Simulation summary

Formula	System	Functional	B-N bond distance (bond that forms during the reaction) [angstrom]	Mayer bond order of the B–N bond formed in the reaction
the reactant complex of the gas-phase ligand exchange Mo((CH3)3CN)2(N(CH3)2)2 + BH3 → MoH((CH3)3CN)2(N(CH3)2) + BH2N(CH3)2	singlet	ωB97X-D3(BJ)	1.56	0.84